DFT-r2SCAN gives hexagonal Y12Mn5C15 (space group #189) an Y 4d orbital occupancy per atom of 1.9, an E_F-referenced center of mass of the occupied Y 4d partial DOS of -3.13 eV, a Mn 3d orbital occupancy per atom of 5.7, an E_F-referenced center of mass of the occupied Mn 3d partial DOS of -2.65 eV, a C 2p orbital occupancy per atom of 3.3 and an E_F-referenced center of mass of the occupied C 2p partial DOS of -3.56 eV. DFT-HSE06 predicts that rhombohedral TlYbS2 (space group #166) has a maximum absolute local magnetic moment on Yb (atomic-sphere integration) of 0.96 μ_B. r²SCAN+rVV10 gives orthorhombic La3YSe4 (space group #65) a R(450 nm) of 16 %, a R(550 nm) of 31 %, a R(633 nm) of 46 % and a R(650 nm) of 52 %. DFT-r2SCAN predicts that tetragonal RhZnAl4 (space group #141) has an average Bader charge of Rh of -4.05 e, an average Bader charge of Zn of -2.19 e and an average Bader charge of Al of 1.56 e. r²SCAN+U predicts that cubic Co2Pt2O7 (space group #227) has a reflection dip wavelength λ_dip of 590 nm and a dip reflectivity R_dip of 12 %. DFT-HSE06 gives monoclinic Rb2NpF7 (space group #15) a calculated band-gap energy of 3.32 eV. r²SCAN+rVV10 gives ZnAu2SiTe4 (space group I-42m) a mass per unit volume of 7.16 g/cm^3. DFT-r2SCAN predicts that monoclinic Pd3AuZn8 (space group #12) has a nearest-neighbour Zn–Zn distance of 2.48 Å, a first-neighbor distance r(Pd–Zn) of 2.62 Å and a first-neighbor distance r(Au–Zn) of 2.73 Å. DFT-r2SCAN gives orthorhombic dicalcium aluminate (space group #69) a calcium electric field gradient (V_zz) of -2.41 ×10²¹ V/m², a (V_xx − V_yy)/V_zz at the Ca site of 0.38, a magnitude of e²qQ/h at the Ca site of 2.38 MHz and a highest-frequency Ca NQR line of 0.503 MHz. r²SCAN+U gives trigonal SrMn2O6 (space group #162) a density of states at the Fermi energy of 0.43 per eV per atom. DFT-r2SCAN predicts that Zn5Ga6Al (space group C2/m) has a volume per atom of 16.4 A^3/atom. DFT-r2SCAN gives monoclinic Rb2ReF7 (space group #15) a distance to the convex hull of 17 meV atom⁻¹, an atomisation energy per atom of 4.26 eV per atom, a mass per unit volume of 4.91 g/cm^3 and an E_form (SOC) of -2.735 eV per atom.